{"formula": "SnPd2Sc2", "sg": "#127", "xc": "DFT (LDA)", "remark": "doubtful: it includes the strain energy of another functional's geometry", "formation energy [eV atom⁻¹]": -0.94}